First-principles data

Within r²SCAN, Ca interstitial migration in zinc telluride (charge state +2) (remark: this method missed its lab check) is found to have a migration energy barrier for 3D percolation of 1.37 eV.